* Hf0.5Zr0.5O2/SiO2 on Si(001), model's 2 O atoms bonded to one Si and one Zr in the amorphous Hf0.5Zr0.5O2 in a stack: PBEsol on HSE06 geometries (remark: atoms' shifts narrowly missed their lab check; one small model of the interface; includes this model's interface dipole) mean initial-state O 1s binding-energy shift (relative to the mean line inside the amorphous SiO2 on the channel's upper face) -0.72 eV, lowest initial-state O 1s binding-energy shift (relative to the mean line inside the amorphous SiO2 on the channel's upper face) -1.03 eV, highest initial-state O 1s binding-energy shift (relative to the mean line inside the amorphous SiO2 on the channel's upper face) -0.42 eV
* amorphous SiO2 with 4.1×10¹⁴ OH/cm², reaction O-H* + HfCp(NMe2)3 → O-Hf(C5H5)(NMe2)2* + HNMe2 (HfCp(NMe2)3 = (cyclopentadienyl)tris(dimethylamido)hafnium) at a full inhibitor layer of (dimethylamino)trimethylsilane (bound by SiMe3(NMe2) + H* → SiC3H9* + C2H7N; 2.8 per nm²), less one molecule per cell,, 1.45 nm² cell, gas at 10 Pa: transition-state theory on HSE06-D3(BJ)//r2SCAN+rVV10 (remark: not checked against measurements; one patch of a glass that a learned potential made; the slab has a lower form; with estimated vibrations) Arrhenius activation energy of the reaction from the adsorbed state (250 °C) 0.20 eV, log10 of the rate constant of the reaction from the adsorbed state in s⁻¹ (250 °C) 9.5, log10 of the reverse rate constant in s⁻¹ (250 °C) 11.2, log10 of the reaction probability per collision (250 °C) -2.7